ωB97M-V/SMD//B3LYP-D4 gives Si-C bond breaking by F⁻ in the water-solvated Si(CH3)(OH)2-CH3 cluster model of a low-dielectric-constant organosilicate (3 further explicit waters, etchant at 1 mol/L, associative path) (remark: this method missed its lab check) a ΔG_RC relative to isolated reactants (T = 25 °C) of 23.4 kJ mol⁻¹, a Gibbs free energy of the first transition state (Si-F bond formation) relative to the separated reactants at 25 °C of 77.1 kJ mol⁻¹, a Gibbs free energy change for forming the intermediate adduct from the separated reactants at 25 °C of 62.0 kJ mol⁻¹, a ΔG_TS2 relative to the free reactants (Si-C breaking with H transfer, T = 25 °C) of 166.8 kJ mol⁻¹ and a Gibbs free energy change from the separated reactants to the product complex at 25 °C of -60.7 kJ mol⁻¹.